When NpO2F2 (R-3m) is calculated with r2SCAN+D3(BJ), the largest atomic spin magnetic moment is 0.790 μB.
We ran GGA-PBEsol on Y3MoSe6 (R-3) (remark: doubtful) and found that its largest atomic spin magnetic moment is 1.869 μB.